At the r2SCAN level, ZrWSi2 [Pmmm] (at 9 GPa) shows an a of 3.475 angstrom, a b-axis lattice constant of 3.874 angstrom, a c-axis lattice parameter of 4.528 angstrom, a volumetric mass density of 9.025 g/cc, a mean distance to the closest neighbouring atom of 2.602 angstrom and a shortest center-to-vertex distance in the Si coordination polyhedron of 2.602 angstrom. According to PBE, tetragonal InGa2Al5N8 [P-42m, tetragonal] (-0.5% biaxial strain parallel to (001)) has an a of 4.498 angstrom, a c-axis lattice parameter of 9.062 angstrom, a volumetric mass density of 4.540 g/cc, a mean distance to the closest neighbouring atom of 1.930 angstrom, a shortest center-to-vertex distance in the Al coordination polyhedron of 1.902 angstrom and a longest center-to-vertex distance in the Al coordination polyhedron of 1.915 angstrom.